First-principles data

[r2SCAN+rVV10] Cs2GeOSeS (C2/m): energy of formation = -1.41 eV/atom
[r2SCAN] TiPdAl2 (P4/mmm): energy of formation = -0.69 eV/atom